First-principles data

K₂WBrCl₅ (space group I4mm) by r2SCAN -> density 3.561 g/cm³, mean distance to the nearest neighbour 2.631 Å, lattice constant a 6.940 Å, lattice constant c 10.05 Å, mean distance from Cl to its nearest neighbour 2.369 Å, mean distance from Br to its nearest neighbour 2.525 Å
In₂Al₂P₃As (space group Cm) by r2SCAN -> density 3.983 g/cm³, mean distance to the nearest neighbour 2.432 Å, lattice constant a 13.42 Å, lattice constant b 4.047 Å, lattice constant c 7.040 Å, β of the conventional cell 100.0 °
InSiGeNbO₈ (space group I4̄m2) by PBEsol -> density 5.493 g/cm³, mean distance to the nearest neighbour 1.760 Å, lattice constant a 6.558 Å, lattice constant c 6.135 Å, mean distance from Si to its 4 nearest neighbours 1.644 Å
Si₄Ge₃C (space group P3m1) by LDA -> density 3.974 g/cm³, mean distance to the nearest neighbour 2.189 Å, lattice constant a 3.670 Å, lattice constant c 12.26 Å, mean distance from C to its 4 nearest neighbours 2.111 Å, mean distance from Ge to its 4 nearest neighbours 2.322 Å
ordered Si₀.₁₂₅Ge₀.₈₇₅ (space group P4̄3m) by PBE -> density 4.757 g/cm³, mean distance to the nearest neighbour 2.462 Å, lattice constant a 5.721 Å, mean distance from Ge to its 4 nearest neighbours 2.482 Å, mean distance from Si to its 4 nearest neighbours 2.446 Å
KPt₂Se₃ (space group R3̄m) by PBEsol -> density 7.356 g/cm³, mean distance to the nearest neighbour 2.593 Å, lattice constant a 7.410 Å, mean distance from K to its 19 nearest neighbours 3.879 Å
In3GaS4 (space group Pm) by PBE+D3(BJ) -> density 4.515 g/cm³, mean distance to the nearest neighbour 2.456 Å, lattice constant a 6.602 Å, lattice constant b 3.800 Å, lattice constant c 8.249 Å, β of the conventional cell 105.4 °
Sc3GaN4 (space group Pm-3m) by PBEsol -> density 5.001 g/cm³, mean distance to the nearest neighbour 2.212 Å, lattice constant a 4.423 Å, mean distance from Sc to its 6 nearest neighbours 2.212 Å, mean distance from Ga to its 6 nearest neighbours 2.212 Å